Calculated properties

When CsHgScSe3 [#63] is calculated with r²SCAN+rVV10, the a-axis electron effective mass is 0.47 mₑ, the electron effective mass along c is 2.4 mₑ and the me* along b is 3.0 mₑ. When CsCd2ScBr8 [#12] is calculated with r²SCAN+rVV10, the me* along b is 0.79 mₑ, the a-axis electron effective mass is 1.2 mₑ and the conduction-band effective mass normal to the (001) plane is 19 mₑ. When Ag5Au3S4 [#1] is calculated with DFT (r2SCAN), the electron effective mass at 14° from the b axis is 0.31 mₑ, the effective mass of electrons at an angle of 18° to the normal of the (100) plane is 0.41 mₑ and the electron effective mass me* at 14° from the (001) normal is 0.80 mₑ. When Tl5Hg2I4Br5 [#140] is calculated with r²SCAN+rVV10, the in-plane electron effective mass m*ab is 1.1 mₑ and the electron effective mass along c is 1.7 mₑ.